| compound | system | theory | remark | result |
|---|---|---|---|---|
| substitutional nitrogen impurity (N_O) in amorphous In-Ga-Zn-O of composition In:Ga:Zn = 2:1:1 | charge +1, as N bonded to an O, with O bonded to Ga at 1.83 Å, and N bonded to Zn at 1.88 Å, Ga at 1.91 Å, In at 2.23 Å | DFT (r2SCAN) | a learned potential made the glass | O-N bond length 1.474 Å; highest harmonic wavenumber of the defect's atoms, with the host held 894 cm-1; Bader charge of that O -0.85 e; Bader charge of that N -0.89 e |
| glassy InGaZnO4 | O atom (bonded to 1 In, 1 Ga and 1 Zn at 1.85 to 2.12 Å), quenched structure 3, no defects | HSE06 on r2SCAN geometries | such values missed their lab check; a learned potential made the glass | quadrupole coupling C_Q of ¹⁷O 5.23 MHz |
| Me2O adsorbed on hydroxylated α-Al2O3(0001), with 15.3 bridging OH per nm² | undissociated, 0.73 molecules/nm² | r2SCAN+rVV10 | not checked against measurements | adsorption energy (negative if bound) -0.52 eV |
| BH2* on (CH3)3CN-precovered Mo(110), 2.9 (CH3)3CN nm⁻² | 1.75 nm² surface supercell | rev-vdW-DF2 | this method missed its lab check on clean surfaces; the clean surface's cell may differ in width | change in adsorption energy from the clean surface (positive if weaker) 0.09 eV |